Calculated properties

amorphous HfO2 with 6.7 OH per nm², reaction C2F3O2* + H2O → CF3COOH + OH* at a full inhibitor layer of CF3COOH (bound by CF3COOH + OH* → C2O2F3* + H2O; 4.2 per nm²), 1.19 nm² cell by ωB97M-V//r2SCAN+rVV10 (remark: r2SCAN+rVV10 missed its lab check on layers' densities and losses; one patch of a glass that a learned potential made) -> reaction energy (from the separated reactants to the adsorbed products) 0.27 eV, reaction energy (from the separated reactants to the separated products) 1.20 eV
pristine W(110), tetrakis(dimethylamido)hafnium adsorbed on a full inhibitor layer of acetone (bound by acetone → C3H5O* + ½ H2; 4.7 per nm²), less one molecule per cell,, simulation cell cross-section 1.48 nm² by rev-vdW-DF2//r2SCAN+rVV10 (remark: not checked against measurements) -> molecular adsorption energy (negative if bound) -0.79 eV